Compound & Space group & System & Theory & Result \\
\hline
Ca4AgSnN2 & Amm2 & - & rSCAN & density of states within about 0.2 eV of the Fermi energy 0.248 states/eV per atom \\
AsCa$_{2}$Cu$_{3}$ & R-3m & - & WC & density of states within about 0.2 eV of the Fermi energy 0.546 states/eV per atom \\
VS & Pnma & -1.6% biaxial strain in the (010) plane & r²SCAN & density of states within about 0.2 eV of the Fermi energy 0.860 states/eV per atom; strain energy 7.070 meV atom⁻¹; average in-plane normal stress (+ tensile, − compressive) -5.244 GPa \\
InMnRh$_{2}$ & P4/mmm & - & optB86b-vdW & density of states within about 0.2 eV of the Fermi energy 0.657 states/eV per atom; ⟨v$_{F}$⟩ 2.415 10⁵ m/s; electron spin polarization in an energy window around E$_{F}$ 70.18 %; maximum spin magnetic moment on a single atom 3.518 μ_B \\
Al$_{4}$MnPt$_{2}$ & R-3m & - & SOGGA & density of states within about 0.2 eV of the Fermi energy 0.672 states/eV per atom; electron spin polarization in an energy window around E$_{F}$ -76.03 %; maximum spin magnetic moment on a single atom 2.097 μ_B \\
InTa$_{7}$ & Cmmm & under an applied pressure of 3 GPa & r²SCAN & density of states within about 0.2 eV of the Fermi energy 0.743 states/eV per atom \\
Ir7Sb & Fm-3m & - & GGA-PBEsol & density of states within about 0.2 eV of the Fermi energy 0.779 states/eV per atom; Voigt–Reuss–Hill shear modulus 172.8 GPa; E$_{VRH}$ 442.6 GPa; C11 519.8 GPa; C12 244.9 GPa; C44 201.3 GPa \\
1T-NbS2 & P-3m1 & -1% uniaxial strain along [0001] & HSE06+D3(BJ) & density of states within about 0.2 eV of the Fermi energy 0.463 states/eV per atom; ⟨v$_{F}$⟩ 6.225 10⁵ m/s \\
Sc$_{5}$SiTe$_{4}$ & I4/m & - & vdW-DF3-opt1 & density of states within about 0.2 eV of the Fermi energy 0.618 states/eV per atom \\
PdTa & P4/mmm & - & r²SCAN & density of states within about 0.2 eV of the Fermi energy 0.732 states/eV per atom; ⟨v$_{F}$⟩ 5.491 10⁵ m/s; Voigt–Reuss–Hill shear modulus 78.10 GPa; E$_{VRH}$ 209.7 GPa; C11 400.0 GPa; C12 109.9 GPa \\
SnGe3Pb6 & R3m & - & vdW-DF3-opt2 & density of states within about 0.2 eV of the Fermi energy 0.258 states/eV per atom \\
AgAl$_{4}$NiRu$_{2}$ & P4mm & - & HSE06 & density of states within about 0.2 eV of the Fermi energy 0.280 states/eV per atom \\